We ran PET-OMat-S+D3(BJ) (machine-learned potential) on MgHgS2 in R-3m and found that its wavenumber of the lowest-lying optical phonon at the Brillouin zone centre (negative if imaginary) is 73.37 cm⁻¹.
When orthorhombic Al2B2GaN5 in Imm2, orthorhombic is calculated with LDA, the V/N is 8.4 Å³/atom.
When orthorhombic AlCrS3 in Cmc21, orthorhombic is calculated with r2SCAN+rVV10, the lattice parameter a is 3.596 angstrom, the b is 18.40 angstrom, the c-axis length is 5.832 angstrom, the density ρ is 3.014 g/cm^3, the average distance from each atom to its closest neighbor is 2.267 angstrom and the mean nearest-neighbour (NN) distance of aluminum for a coordination number of 4 is 2.246 angstrom.
When trigonal C2Mn3Sn2V in P3m1, trigonal (constrained to the VMn3Ga2C2 lattice) is calculated with GGA-PBEsol (remark: doubtful), the DOS within ~0.2 eV of EF is 0.557 states/eV per atom, the spin polarisation near the Fermi level is -21.33 % and the maximum spin magnetic moment on a single atom is 1.518 μ_B.
When tetragonal BaCu2P4 in I4/mmm, tetragonal is calculated with MACE-MPA-0 (machine-learned potential), the formation energy is -0.45 eV/atom.
When rhombohedral N3VW2 in R32, rhombohedral is calculated with PBEsol+DMFT, the largest paramagnetic-state d-shell local moment at long times is 0.242 μ_B, the max. instantaneous d moment is 1.734 μ_B and the quasi-particle mass in units of the bare band mass is 1.176.
We ran r²SCAN on tetragonal AlBaGa2Zn in I-4m2, tetragonal and found that its lattice parameter a is 4.452 angstrom, its c-axis length is 11.15 angstrom, its density ρ is 5.548 g/cm^3 and its average distance from each atom to its closest neighbor is 2.810 angstrom.
We ran r²SCAN on Pb7SnSe8 in P4/mmm and found that its formation energy is -0.64 eV/atom.
When tetragonal AgCaO4P in I-4, tetragonal is calculated with HSE06, the V/N is 16.8 Å³/atom.
When tetragonal NiRh2Ti in P4/mmm, tetragonal is calculated with GGA-PBEsol, the calculated VBM–CBM gap is 0.00 eV.
When tetragonal CoSiTa4 in I422, tetragonal is calculated with HSE06, the formation energy is -0.39 eV/atom.
We ran GGA-PBEsol on cubic IrPS in P213, cubic (+1.2% [001] uniaxial strain) and found that its calculated VBM–CBM gap is 1.62 eV.
We ran HSE06 on Ti3RhNi2 in P4/mmm (remark: doubtful: this method may have relaxed the cell to another structure than the given one) and found that its DOS within ~0.2 eV of EF is 0.680 states/eV per atom.
When Ti2NbV2Fe in C2/m (-4.5% biaxial strain in the (100) plane, other dimensions held) is calculated with optB86b-vdW (remark: doubtful: the average over energy may be far from the value at the Fermi level itself, and can even change the other way), the DOS within ~0.2 eV of EF is 0.831 states/eV per atom.
When Pb5HgSe6 in C2/m is calculated with r²SCAN, the me* is 0.18 m_0.
When tetragonal GeS2 in P42/nmc, tetragonal is calculated with LDA (remark: doubtful: it includes the strain energy of another functional's geometry), the total-energy difference E − E_I-42d is 8.12 meV per atom.